DFT results

[SevenNet-l3i5 (machine-learned potential)] indium aluminum nitride (In5AlN6) [P3m1], neutral indium vacancy (site 3 of 5), 36-atom cell, from the pure elements: formation energy = 5.98 eV
[MACE-MPA-0 (machine-learned potential)] magnesium zinc oxide (Mg2ZnO3) [P-3m1], neutral magnesium-on-zinc antisite defect, 24-atom cell, from the pure elements: formation energy = -2.84 eV
[SCAN] sodium lithium niobium oxide (NaLiNb2O6) [R3], neutral lithium-on-niobium antisite defect (site 1 of 2), 40-atom cell, from the pure elements (remark: doubtful: it includes the strain energy of another functional's geometry): formation energy = 12.06 eV
[PBE] ordered Zr0.25Ti0.75Si2 [Cm], neutral titanium vacancy (site 1 of 2), 24-atom cell, from the pure elements (remark: doubtful: it includes the strain energy of another functional's geometry): formation energy = 3.30 eV
[r2SCAN] B2 GaRu [Pm-3m], neutral gallium vacancy, 32-atom cell, Ru-rich: formation energy = 2.60 eV
[r2SCAN+D3(BJ)-ATM] Mo2SBr2 [Cmcm], neutral S vacancy (4-fold site), 30-atom cell, from the pure elements: formation energy = 3.39 eV
[TPSS] tantalum germanide (TaGe2) [P3212], neutral interstitial carbon atom, 27-atom cell, Ta-rich (remark: doubtful: it includes the strain energy of another functional's geometry): formation energy = 3.59 eV
[rev-vdW-DF2] Pb2SnO3 [P21/m], neutral Cu interstitial, 24-atom cell, from the pure elements: formation energy = 2.04 eV